compound  space group  system  functional  remark  result
orthorhombic SrZrO3 (strontium zirconium oxide)  Imma, No. 74  -  PBE  -  electron effective mass m* 0.64 m0
cubic Al2PtCo  Fm-3m, No. 225  -  optB88-vdW  -  B0 176 GPa
trigonal In3TlP4  P3m1, No. 156  -  SevenNet-0 (machine-learned potential)  -  average volume per atom 27.1 Å³/atom
orthorhombic Pt2Rh2LaSm  Imm2, No. 44  -  MACE-MPA-0 (machine-learned potential)  -  lowest q = 0 optical phonon frequency ν_opt (minus sign if imaginary) 61.45 cm^-1
monoclinic ordered SbSBr0.25I0.75  Pm, No. 6  -  LDA  doubtful: it includes the strain energy of another functional's geometry  heat of formation -0.59 eV atom⁻¹
rhombohedral SnPbSe2  R-3m, No. 166  using the PbSnS2 cell parameters  MACE-MPA-0 (machine-learned potential)  without LO-TO splitting  highest Γ-point phonon frequency 155 cm^-1
hexagonal Sn6Mn6Hf  P6/mmm, No. 191  spin-restricted  PBEsol  -  average volume per atom 15.9 Å³/atom
Sc3InGa2N6  Cm  -  MACE-MPA-0 (machine-learned potential)  -  lowest q = 0 optical phonon frequency ν_opt (minus sign if imaginary) 90.85 cm^-1